With GFN1-xTB (tight binding), we obtain for β-Si3N4 (P63/m) (-1% uniaxial strain along [1-100]) an effective mass of electrons of 1.26 m_0. In the lab, Si3N4 (amorphous) shows an electron mass of 0.5 m_e (film, approximate value).
With PET-OMat-S (machine-learned potential), we obtain for InGaAl4As6 (No. 156) a lowest optical phonon frequency at Γ (imaginary shown as negative) of 34.87 1/cm.
With PBE, we obtain for CoAgAl (No. 156) (+0.8% equibiaxial strain in (0001)) a unit cell dimension a of 2.828 Å, a lattice parameter c of 6.349 Å, a volumetric mass density of 7.320 g cm⁻³, an average nearest-neighbor distance ⟨dNN⟩ of 2.544 Å, a minimum first-shell distance around Ag of 2.769 Å and a maximum first-shell bond length around silver of 2.829 Å.
Calculations on Mg5Zn2O7 (No. 166) with PBEsol yield a computed band gap Eg of 3.01 eV.
Calculations on HfNb2C3 (No. 12) with SevenNet-l3i5 (machine-learned potential) yield a lowest optical phonon frequency at Γ (imaginary shown as negative) of 95.48 1/cm.
Calculations on Al4Se3S (No. 156) (+3% equibiaxial strain in (0001)) with PBE+D3(BJ) yield a lowest optical phonon frequency at Γ (imaginary shown as negative) of 25.69 1/cm and a direction-averaged optical dielectric constant of 6.497.
Calculations on HfTaN (Pm) with SCAN (remark: doubtful: it includes the strain energy of another functional's geometry) yield a heat of formation of -1.17 eV per atom.
Calculations on CoNi3Si8 (Pm-3m) with SevenNet-0 (machine-learned potential) yield a mean atomic volume of 13.2 Å^3/atom.
Calculations on Ba2PbSnO6 (No. 225) with RPBE yield a bulk elastic modulus of 94 GPa.
Calculations on Mg3Ge (No. 176) with PBE (remark: doubtful: it includes the strain energy of another functional's geometry) yield a heat of formation of -0.07 eV per atom.
Calculations on zinc-blende SiGe with PBEsol yield a relative total energy (Pmma phase taken as zero) of 8.22 meV per atom.
Calculations on In2AlP3 (No. 119) with PET-OMAD-S (machine-learned potential) yield a lowest optical phonon frequency at Γ (imaginary shown as negative) of 63.80 1/cm.